Formula, Space group, Case, Method, Remark, Result
beta-InSe, P63/mmc, "Ta substituting for In, 1 in 16", DD-RSH-CAM, -, calculated occupied-unoccupied gap 1.028 eV; net spin magnetisation per cell 2 μB; highest spin moment of any atom 1.264 μB
Hf2Zr2SSe7, P3m1, "neutral interstitial Hf (Hf_{i}), 48-atom host supercell", r²SCAN+rVV10, -, calculated occupied-unoccupied gap 0.000 eV
CaSb, R3m, -, HISS+SOC, -, calculated occupied-unoccupied gap 0.000 eV
Pb5Sn2Se7, P-1, "neutral Pb-on-Se antisite (next to 4 Pb and 2 Sn), 28-atom cell", HSE06, -, calculated occupied-unoccupied gap 0.000 eV
cubic inverse perovskite Ca3SiO, -, "neutral interstitial Si (Si_{i}), 40-atom host supercell", HSE06, -, calculated occupied-unoccupied gap 0.000 eV
AlB2P2As, Cmc21, "neutral P-site vacancy (V_{P}) (next to 2 B), 72-atom host supercell", PBEsol, doubtful: it relaxed to a cell whose proportions differ from the given one's by over 8%, calculated occupied-unoccupied gap 0.000 eV
K5AuBi2, R-3m, "neutral K-on-Au antisite (K_{Au}), 32-atom host supercell", LDA, doubtful, calculated occupied-unoccupied gap 0.124 eV
NbBr2I2, Immm, "I-site S (S_{I}) (site 1 of 2), substitution level 1/16", LDA, -, calculated occupied-unoccupied gap 0.211 eV
ordered TiBr0.5I2.5, Amm2, "I-site S (S_{I}) (site 2 of 3), substitution level 1/20", r²SCAN+D3(BJ)-ATM, "doubtful: the cells may differ in a second way, such as a distortion that only some of them made, so their differences needn't come from the stated change", calculated occupied-unoccupied gap 0.138 eV
YWN3, Cmcm, "neutral W-site vacancy (V_{W}), 30-atom host supercell", HSE06, -, calculated occupied-unoccupied gap 0.656 eV; net spin magnetisation per cell 6 μB; highest spin moment of any atom 1.153 μB
Cd4Hg2Se5Te, P3m1, -, BLYP+D3, -, calculated occupied-unoccupied gap 0.000 eV
Nb2GeO6, Cc, "Nb-site Bi (Bi_{Nb}) (site 1 of 2), 12.5% Bi substitution", PBEsol, -, calculated occupied-unoccupied gap 0.479 eV
RbAg3S2, C2/m, "As substituting for S (site 2 of 2), 1 in 12", PBEsol+D3, -, calculated occupied-unoccupied gap 0.000 eV
SrCuBi, P63/mmc, "Cu-site Cd (Cd_{Cu}), substitution level 1/8", HSE06, -, calculated occupied-unoccupied gap 0.000 eV
Cu2CdSnSSe3, Cm, -, r²SCAN0, -, calculated occupied-unoccupied gap 1.747 eV
Pb2Cd2SnSe5, C2/m, "neutral H interstitial, 30-atom cell", WC, -, calculated occupied-unoccupied gap 0.000 eV
ordered CdSe0.125Te0.875, R3m, "Te-site Cl (Cl_{Te}) (site 5 of 7), 14.3% Cl substitution", optB86b-vdW, -, calculated occupied-unoccupied gap 0.000 eV
corundum-type indium sulfide, -, -, optPBE-vdW, -, calculated occupied-unoccupied gap 0.142 eV
Sn2Ge3SeTe4, Cm, "neutral Te-site vacancy (V_{Te}) (site 1 of 4), 30-atom host supercell", HSE06, -, calculated occupied-unoccupied gap 0.000 eV
SnGe12Si3, P3m1, "neutral Ge vacancy (site 5 of 12), 64-atom cell", N12, -, calculated occupied-unoccupied gap 0.000 eV
CsMo3S3, P63/m, "Mo-site Sb (Sb_{Mo}), substitution level 1/12", CAM-B3LYP, -, calculated occupied-unoccupied gap 2.834 eV; net spin magnetisation per cell 1 μB; highest spin moment of any atom 0.318 μB
beta-molybdenum disilicide, -, "Si-site Br (Br_{Si}), substitution level 1/18", r2SCAN, -, calculated occupied-unoccupied gap 0.000 eV
SnSi2As4, P-42m, "neutral interstitial Si (Si_{i}), 28-atom host supercell", HSE06, -, calculated occupied-unoccupied gap 0.000 eV
Ag2W2O7 (silver ditungstate), P-1, "Ag-site Co (Co_{Ag}) (site 1 of 2), substitution level 1/8", DD-r²SCANH, -, calculated occupied-unoccupied gap 0.137 eV; net spin magnetisation per cell 2 μB; highest spin moment of any atom 2.635 μB
HgCdSTe, R3m, -, HSE06, -, calculated occupied-unoccupied gap 0.049 eV
Sn3GeS3Se5, P3m1, "neutral Se-site vacancy (V_{Se}) (site 2 of 5), 48-atom host supercell", LDA, -, calculated occupied-unoccupied gap 0.000 eV
Hg2SnGeAs4, I-4, "Hg-site Al (Al_{Hg}) (site 1 of 2), substitution level 1/8", r2SCAN, -, calculated occupied-unoccupied gap 0.000 eV
Mg5VO6, C2/m, "neutral F interstitial defect (F_{i}), 36-atom host supercell", HSE06, -, calculated occupied-unoccupied gap 0.444 eV; net spin magnetisation per cell 8 μB; highest spin moment of any atom 2.381 μB
HgC4N2H4Br2, C2/m, "neutral C-site vacancy (V_{C}), 26-atom host supercell", rVV10, -, calculated occupied-unoccupied gap 0.604 eV
Na2CoF2Cl2, C2/m, -, HSE06, -, calculated occupied-unoccupied gap 4.630 eV; highest spin moment of any atom 2.708 μB
Ag2CdSnTe4, I-42m, "Te-site Sb (Sb_{Te}), substitution level 1/16", HSE06, -, calculated occupied-unoccupied gap 0.000 eV
ZrSSe, P3m1, "Se-site As (As_{Se}) (site 4 of 4), 25% As substitution", HSE06+D3(BJ), "doubtful: the moment doesn't fit the electron count, so bands are partly filled on this k-mesh", calculated occupied-unoccupied gap 0.000 eV; net spin magnetisation per cell 0.556 μB; highest spin moment of any atom 0.218 μB